DFT results

At the r2SCAN meta-GGA level, the (110) facet of SrPdTe (strontium palladium telluride) (I4_1md, No. 109) (4.7 Å thick film) shows a surface energy γ of 0.6 J/m2.

At the OFR2 level, Ag on the Ni site in CoPt4Ni4 intermetallic (I4/mmm, No. 139) (site fraction 1/12) (remark: doubtful: it includes the strain energy of another functional's geometry) shows a substitutional energy of 0.7 eV.

At the optB88-vdW level, neutral antisite Hf on the Pt sublattice in Hf6PtSn intermetallic (Pm-3, No. 200) (32 atoms/cell) shows a density of states within about 0.4 eV of the Fermi energy of 1.119 states/eV per atom.

According to rev-vdW-DF2, Nb4Te7S (P3m1) has a formation energy from the elements of -0.5 eV per atom.

At the SOGGA level, Sc5Ag4Zn intermetallic (P4/mmm, No. 123) (remark: doubtful: it includes the strain energy of another functional's geometry) shows a formation energy from the elements of -0.3 eV per atom.

At the LAK level, Pb on the In site (site 2 of 2) in Mg12RhIn3 intermetallic (P4/mmm, No. 123) (site fraction 1/6) shows a density of states within about 0.4 eV of the Fermi energy of 0.394 states/eV per atom.

According to PET-MAD-S 1.6 (machine-learned potential), Mo on the W site (next to 8 V and 6 W) in TaV2W3 intermetallic (P4/mmm, No. 123) (site fraction 1/12) has a substitutional energy of 0.0 eV.

At the DD-r2SCANH level, a neutral O monovacancy (site 3 of 6) in Cd3B2O6 (P-1, No. 2) (44 atoms/cell) shows a theoretical max. energy gap near EF of 3.526 eV and a theoretical E_gap (HOMO-LUMO) of 3.526 eV.